Simulation summary

crystal & symmetry & system & functional & result & measured \\
\hline
AlGeTe3 & R-3 & temperature: 300 & r2SCAN+rVV10 & highest directional κ$_{L}$ at 300 K (r2SCAN) 5.17 W/mK; direction-averaged phonon thermal conductivity of the isotopically pure crystal at 300 K from the Boltzmann transport equation with r2SCAN 3.91 W/mK; four-phonon scattering rate of heat-carrying phonons normalized to their total rate at 300 K (Boltzmann equation, r2SCAN functional) 5.3 %; Λ at κ$_{cum}$/κ$_{L}$ = 0.5 (r2SCAN phonon BTE, 300 K) 46.1 nm; κ$_{ph}$,a (300 K, r2SCAN BTE) 5.17 W/mK; r2SCAN lattice thermal conductivity κ$_{L}$ in the b direction at 300 K from the phonon Boltzmann equation 5.17 W/mK & - \\
monoclinic LaRuGe$_{2}$ & P2$_{1}$/m & - & r²SCAN & net magnetization 0.00 Bohr magnetons per atom & - \\
trigonal BiPt$_{2}$Te$_{3}$ & P$\bar{3}$m1 & - & r2SCAN+rVV10 & modulus of rigidity 31 GPa; E-modulus 80 GPa & - \\
monoclinic ZnWO$_{4}$ & - & - & AMSET without the carriers' screening of phonons (r2SCAN's bands fitted to HSE06's, with spin-orbit coupling) & n-type carrier mobility at 900 K computed with AMSET 1 cm2/V·s; n-type PF_max at 900 K calculated with AMSET 1.9 μW/(cm K²); AMSET-predicted Seebeck coefficient α at 900 K for 10¹⁹ cm⁻³ electron doping -489 μV/K; maximum figure of merit zT under electron doping at 900 K using an assumed lattice thermal conductivity 0.16; AMSET-calculated n-type mobility at 900 K along the axis with the second-highest mobility 1 cm2/V·s; polar optical phonon scattering rate of electrons in the pure crystal at 900 K 794.2 per ps & - \\
Ta6W5Os & Immm & - & r2SCAN+rVV10 & modulus of rigidity 109 GPa; E-modulus 290 GPa & - \\
chalcopyrite AgInS$_{2}$ & - & temperature: 600, bands: hse06, doping: 19 & Boltzmann transport at a constant relaxation time (r2SCAN's bands fitted to HSE06's, with spin-orbit coupling) & p-type Seebeck coefficient S (10¹⁹ cm⁻³, 600 K, CRTA) 446 μV/K; transport effective mass at a hole density of 10¹⁹ cm⁻³ and 600 K 1.00 m_0; Fermi surface complexity factor at a hole concentration of 10¹⁹ cm⁻³ and 600 K 2.0; maximum p-type power factor at 600 K (τ = 10 fs) 35.0 μW/(cm K²); maximum p-type power factor along the best axis at 600 K (τ = 10 fs) 35.1 μW/(cm K²); peak σS² along the most favourable axis relative to σS² along the least favourable axis at equal p-type doping (600 K) 1.0 & - \\
(331)-oriented cubic Cu$_{2}$TiAl surface & Fm$\bar{3}$m & - & r²SCAN & E$_{surf}$ 2.06 J/m2 & - \\
orthorhombic Sr(N$_{3}$)$_{2}$ & Fddd & - & r²SCAN & net magnetization 0.00 Bohr magnetons per atom & - \\
Y3Cu2Ge4 & C2/m & - & r²SCAN & modulus of rigidity 60 GPa; E-modulus 148 GPa & - \\
GeTe2 & R-3m & - & optB86b-vdW & formation energy per atom 0.04 eV/atom & - \\
hexagonal La$_{2}$O$_{3}$ & - & - & r²SCAN & electronic contribution to the dielectric constant from r2SCAN 4.47 & electronic permittivity 4 (refractive index squared) \\
La2TiO5 & Cmcm & - & HSE06 & theoretical band-gap energy 4.78 eV & - \\